Within HSE06, H at an interstitial site complexed with N replacing O (H<sub>i</sub>–N<sub>O</sub>) in monoclinic HfO<sub>2</sub> (charge -1, spin 1/2, on the O site with 3 Hf at a mean 2.08 Å, about C1 symmetry, nucleus: Hf with 7 O at 2.05 to 2.26 Å, 5.71 Å from the atom with the most spin) (remark: hardly checked against measurements for such a metal; this charge is never the stable one; the orbital term is left out, and may be large; the isotropic part lacks core polarization) is found to have a principal component of A(¹⁷⁷Hf) with the smallest absolute value of 16.2 MHz, a ¹⁷⁷Hf principal hyperfine coupling constant (middle by magnitude) of 17.2 MHz and a ¹⁷⁷Hf principal hyperfine coupling constant (largest in magnitude) of 17.7 MHz.